{"compound": "amorphous 3:1:1 indium-gallium-zinc oxide", "system": "O atom (bonded to 3 In; 2.87 Å from the defect) at an O vacancy holding two H (charge 0; as two H on metals; the missing O was bonded to 1 In and 2 Ga; nearest metals Ga at 2.0 Å, Ga at 2.2 Å, In at 2.7 Å, In at 3.4 Å and In at 3.6 Å)", "method": "HSE06 on r2SCAN geometries", "remark": "such values missed their lab check; a learned potential made the glass", "¹⁷O NMR quadrupolar coupling parameter C_Q [MHz]": 3.83}
{"compound": "N substituting for O near the interface of Al₂O₃ on Al₀.₂₅Ga₀.₇₅N(0001)", "system": "Al₂O₃/Al₀.₂₅Ga₀.₇₅N interface #2 (N-polar, (0001̄)), 2.9 Å on the amorphous Al₂O₃ side, bonded to 3 Al", "method": "TASK", "remark": "one site in one model; includes a wider rearrangement of the stack; not converged with the cell's size; its depth differs with its charge; the same calculation in HSE06 missed its lab check", "ε(+3/+2) − E_VBM, Al₀.₂₅Ga₀.₇₅N [eV]": 0.06}
{"compound": "bare (111)-oriented Rh", "system": "band of the bend of CH bonded to two C and Rh (mixed with the C-C stretch of CH bonded to two C and Rh; the 4th highest in wavenumber of 6 such; 2 modes per cell) at the reacting site before the step C5H5* + H* → CpH (earlier: CpH dissociates at a bond to H), 1.0 nm² surface cell", "method": "rev-vdW-DF2", "remark": "not checked against measurements", "IR band intensity per simulation cell (electric field along the surface normal) [km/mol]": 0.1}
{"compound": "H at the Ir(111)/TaN(0001) coincidence interface with N-terminated WC-type TaN", "system": "1 solute per 1.02 nm², 16:13 surface unit cell match, twist angle 13.9°, TaN strain 2.7% and 2.7%", "method": "RPBE", "remark": "the same calculation in r2SCAN missed its lab check; an idealized interface, with no sites tried inside the TaN; the fracture surfaces are metastable", "change in Griffith work of interfacial separation per solute atom (Rice-Wang, negative if embrittling), solute on the TaN fracture surface [eV]": -0.53}
{"compound": "otherwise Cl-terminated Si(001)-(2×1)", "system": "reaction I* + H* → HI(g) (recombinative desorption) at the two atoms of one dimer (Si-I and Si-H), cell area 2.36 nm²", "method": "RPBE//r2SCAN+rVV10", "remark": "not checked against measurements", "energy of the separated products relative to the initial state [eV]": 2.31, "reaction energy to the adsorbed products, before desorption [eV]": 2.16, "ΔE for desorption of the volatile product [eV]": 0.15}
{"compound": "amorphous In-Ga-Zn oxide (In:Ga:Zn = 2:1:3)", "system": "O atom (bonded to 1 In and 2 Zn; 3.70 Å from the defect) at an O vacancy (charge +2; the missing O was bonded to 1 In and 3 Zn; nearest metals Zn at 1.9 Å, Zn at 2.1 Å, In at 2.5 Å, Zn at 2.6 Å and Zn at 3.1 Å)", "method": "DFT-r2SCAN", "remark": "not checked against measurements; a learned potential made the glass; without the cell's charged background, about 0.2 eV higher per unit of positive charge; with the core hole its sign may differ", "O 1s binding energy shift without final-state effects, relative to the O average in the defect-free film [eV]": -0.23, "ΔEB(O 1s, initial state) with respect to the same site in the defect-free cell [eV]": -0.34}
{"compound": "interstitial Na in amorphous GeS₂", "system": "q = +1, average of the lowest-energy sites of the cells", "method": "DFT-r2SCAN", "remark": "a learned potential made the glass; the guest binds to a flaw of the glass in some cells", "QB(Na) [e]": 0.88, "total spin magnetic moment [μB]": 0.0}
{"compound": "dissociation of adsorbed CH₃NC(CH₃)NCH₂ into adsorbed CH₃NC(CH₃)NCH and H on Cu(111)", "method": "harmonic transition-state theory on rev-vdW-DF2", "remark": "this method missed its lab check on barriers", "log10 k_fwd (s⁻¹) at 200 °C": 2.6, "log10 k_fwd (s⁻¹) at 300 °C": 4.5, "log10 k_fwd (s⁻¹) at 400 °C": 5.8, "log10 kb (s⁻¹ per site, unit coverages) at 300 °C": 8.0, "base-10 logarithm of the reactive sticking coefficient at 300 °C": -1.0}
{"compound": "α-Al₂O₃", "system": "Zn_Al–C_O center, charge -1, spin 1, about C1 symmetry, nucleus: Al with 5 O at 1.86 to 1.97 Å and 1 C at 2.07 Å, 2.07 Å from the atom with the most spin", "method": "PBEsol on HSE06 geometries", "²⁷Al nuclear quadrupole coupling constant (NQCC) [MHz]": -3.97, "spin density integrated over the atom's Voronoi cell [electrons]": 0.059}
{"compound": "amorphous In-Zn-O with In:Zn = 1:1", "system": "In atom (neighbours O at 2.12, 2.15, 2.16, 2.18 and 2.23 Å; nearest metal Zn at 3.01 Å; 4.53 Å from the defect) at an O vacancy holding one H (charge 0; as H on metal; the missing O was bonded to 1 In and 2 Zn; nearest metals Zn at 1.6 Å, In at 2.1 Å, Zn at 2.3 Å, In at 2.9 Å and Zn at 3.4 Å)", "method": "HSE06 on r2SCAN geometries", "remark": "a learned potential made the glass; this form is never the stable one in HSE06", "Ns↑ − Ns↓ in the atom's PAW sphere [electrons]": 0.003, "p-projected spin density integrated over the atomic PAW sphere [electrons]": 0.004, "l = 2 spin population in the atom's PAW augmentation sphere [electrons]": 0.001}
{"compound": "am-Ga₂O₃", "system": "108 O atoms, no defects, quench #5", "method": "HSE06 on r2SCAN geometries", "remark": "such values missed their lab check; a learned potential made the glass", "overall mean magnitude of the ¹⁷O NMR quadrupolar coupling C_Q [MHz]": 5.33, "mean absolute ¹⁷O quadrupolar coupling constant C_Q over the 6 sites coordinated by 2 metal atoms [MHz]": 5.58, "mean absolute ¹⁷O quadrupolar coupling constant C_Q over the 94 sites coordinated by 3 metal atoms [MHz]": 5.54, "mean absolute ¹⁷O quadrupolar coupling constant C_Q over the 8 sites coordinated by 4 metal atoms [MHz]": 2.76}
{"compound": "SiH₂I₂* ⟶ SiHI₂* + H* on a 17.7 nm⁻² Pt-precovered, Si-terminated PtSi(011) surface (b < a < c)", "system": "supercell area of 1.58 nm²", "method": "harmonic transition-state theory on r2SCAN+rVV10//rev-vdW-DF2", "remark": "the same calculation in rev-vdW-DF2 missed its lab check on clean surfaces' barriers; an adsorbed state may be short-lived; it may split as it lands; the saddle is mainly another motion than the bond's breaking", "log10 k_fwd (s⁻¹) at 200 °C": 12.3, "log10 k_fwd (s⁻¹) at 300 °C": 12.4, "log10 k_fwd (s⁻¹) at 400 °C": 12.4}
{"compound": "cubic InP", "space_group": "F4̄3m, #216", "system": "Be interstitial at the In-core 30° Shockley partial dislocation, Burgers vector 1/6⟨112⟩, line along ⟨110⟩, glide plane (111), core structure: glide set, with its core atoms paired along the line, one defect per 16.7 Å of line", "method": "DFT-r2SCAN", "remark": "this method missed its lab check in Si; the core shifts or is rebuilt, so it depends on the defects' spacing; includes the potential of a charged line, which depends on the cell", "defect–dislocation binding energy at EF = EV + 0.56 eV, positive for attraction [eV]": 1.11, "defect–dislocation binding energy at EF = EV + 1.01 eV, positive for attraction [eV]": 1.49}
{"compound": "pristine anatase TiO₂(101)", "system": "Mo atom (bonded to 6 F, and to O of the surface) of intact adsorbed MoF6, adsorbed at an areal density of 0.86/nm²", "method": "r2SCAN+rVV10", "remark": "at best metastable, as a reacted form is lower", "minimum Mo–F bond length [Å]": 1.82, "max. Mo-F bond distance [Å]": 2.01, "adsorbate–surface Mo–O bond length [Å]": 2.07, "height h above the top non-H atom of the adsorbate-free slab [Å]": 1.9}
{"compound": "the aqueous conversion of [Ge(C3H2O4)(H2O)] (trigonal pyramidal, singlet, ligand bound by 2 carboxyl O) to [Ge(C3H2O4)(H2O)2] (seesaw, singlet, ligand bound by 2 carboxyl O)", "system": "balanced by liquid water; ligand, in any protonation state: malonate", "method": "ωB97M-V/SMD//B3LYP-D4 with no outer waters", "remark": "not checked against measurements", "ΔG⦵ at 25 °C [kJ mol⁻¹]": 8.6}
{"compound": "MgZnO₂(Pmc21):H_O 3.12%, 1.3×10²¹ cm⁻³", "system": "ordered alloy, periodic array of neutral dopants, site beside 2 Mg and 2 Zn, at the undoped r2SCAN lattice, site symmetry m, no spin-orbit coupling", "method": "TASK on r2SCAN geometries", "remark": "the same calculation in HSE06 missed its lab check; another form is close in energy, and other methods may prefer it", "BM shift (undoped host, RBA, same electron density n) [eV]": 1.032, "optical effective mass m*_opt from rigidly filling the undoped host's conduction band with as many electrons [mₑ]": 0.515, "unscreened Drude plasma frequency of the pure host with equivalent rigid-band electron doping [eV]": 1.88}